Calculated properties

At the HSEsol level, TiO₂ (P3₁21, #152) (at the lattice parameters of GeO₂) shows a calculated E_g of 5.19 eV. Measurements on unstrained TiO2 (phase not stated) find a band gap of 3.0 eV (bulk).
At the r2SCAN meta-GGA level, Ga₄ScAlN₆ (Cm, #8) (uniaxial strain ∥ [001]: -2.4%) shows a calculated E_g of 2.93 eV.
According to revPBE, YLuV₂O₈ (I4̄m2, #119) (+3% (001) biaxial strain) has a calculated E_g of 2.95 eV.
At the r2SCAN meta-GGA level, ordered Sn₀.₁₂₅Si₀.₃₇₅Ge₀.₅ (Cm, #8) (remark: doubtful: the gap is so narrow that the bands may be crossed or inverted) shows a calculated E_g of 0.03 eV.
At the r²SCAN+rVV10 level, C14 W₂Ni₃Si (uniaxially strained by -1.5% along [0001], zero transverse strain) shows a calculated E_g of 0.00 eV.
According to r2SCAN meta-GGA, YLuAl2O6 (I-42m) (on the lattice of LaLuAl2O6) has a calculated E_g of 4.26 eV.
At the PBE+D3 level, InBNSb (R3m, #160) shows a calculated E_g of 0.00 eV.
According to DFT (PBEsol), a sheet of CuSnO2 (+0.8% uniaxial strain in its plane, at right angles to a shortest lattice vector) has a calculated E_g of 0.00 eV.
At the vdW-DF-C09 level, Cs2BaSnI6 (P4/m) (-0.5% biaxial strain in the (001) plane) shows a calculated E_g of 1.49 eV.
At the DFT (PBEsol) level, Ba3ZrTi2O9 (Amm2) (+2% biaxial strain in the (001) plane) shows a calculated E_g of 2.03 eV.
At the HSE03 level, GaAl₂P₂As (P3m1, #156) shows a calculated E_g of 1.99 eV.
At the HSE06 hybrid DFT level, TlSe-type In₀.₅Ga₀.₅Se (+0.75% (110) biaxial strain) shows a calculated E_g of 0.29 eV.
According to HSE06@PBE, RbAuO₂ (Cmcm, #63) (+2.4% (001) biaxial strain) has a calculated E_g of 3.38 eV.
According to HSE06@PBE, In₂AlP₂As (P3m1, #156) has a calculated E_g of 1.37 eV.
According to DFT (PBEsol), Pb₂ZrTiO₆ (Pmm2, #25) (space group Pmm2 prior to optimization) has a calculated E_g of 2.29 eV.
At the LDA (VWN) level, Sc₅GaN₆ (C2/m, #12) shows a calculated E_g of 0.17 eV.
According to DFT-LDA, SrTiO3 (Amm2) (remark: doubtful) has a calculated E_g of 1.80 eV. Experimentally, SrTiO3 (perovskite) has a band gap of 3.2 eV (n-type anode, band-gap light photon energy).
According to HSE06@PBE, HfGeSi₂O₈ (Imm2, #44) (-2% (001) biaxial strain) has a calculated E_g of 4.69 eV.
At the DFT (PBEsol) level, TiTaC2 (P4/mmm) (+2% uniaxial strain along [100]) shows a calculated E_g of 0.00 eV.
According to optB86b-vdW, LiRhAl₂ (Fm3̄m, #225) has a calculated E_g of 0.00 eV.
At the DFT (PBE) level, MnSnS3 (R3) shows a calculated E_g of 0.00 eV.
According to HSE06@PBE, InAsO₄ (P3₁21, #152) (under biaxial strain of +2.4% in the (0001) plane, other dimensions fixed) has a calculated E_g of 4.22 eV.
At the HSE06@PBE level, InGaO₃ (R3̄, #148) (under biaxial strain of +2.4% in the (0001) plane, other dimensions fixed) shows a calculated E_g of 2.81 eV. In experiments on unstrained InGaO3 (β-Ga2O3 type, C2/m), the band gap is 3.3 eV (approximate).
According to revPBE, ordered Si₀.₅Ge₀.₅ (P6̄m2, #187) (uniaxial strain ∥ [112̄0]: -2%) has a calculated E_g of 0.23 eV. In experiments on Si0.5Ge0.5 (alloy, amorphous), the optical gap is 1.43 eV (film, hydrogenated a-Si,Ge:H, about 50 at.% Ge, magnetron sputtered, Tauc plot).
At the TPSS level, ordered Sn₀.₅Si₀.₅O₂ (Imm2, #44) shows a calculated E_g of 2.97 eV.
At the HSE06@PBE level, ordered AlP₀.₅As₀.₅ (P3m1, #156) (+2% (0001) biaxial strain) shows a calculated E_g of 1.99 eV.
At the HSEsol level, CuAu-ordered In₀.₅Ga₀.₅Sb (P4̄m2, #115) (-3% (110) biaxial strain) (remark: doubtful: the step to a band edge, which was taken from another method's bands, may not hold here) shows a calculated E_g of 0.00 eV. Experimentally, unstrained In0.5Ga0.5Sb (alloy, F-43m) has a band gap of 0.43 eV.
According to GW (G0W0 from PBE), LiNiO₆Br (P312, #149) has a calculated E_g of 2.10 eV.
According to DFT (PBE), HfNbGe2 (R-3m) has a calculated E_g of 0.00 eV.
At the HSE06@PBE level, hexagonal YAlO3 (P63/mmc) shows a calculated E_g of 5.42 eV.
According to HSE06 hybrid DFT, Ta₂O₅ (Cmmm, #65) has a calculated E_g of 3.57 eV. As measured, Ta2O5 (phase not stated) has a band gap of 4.2 eV (300 K).
According to DFT (PBE), LaErPAs (R3m) has a calculated E_g of 0.00 eV.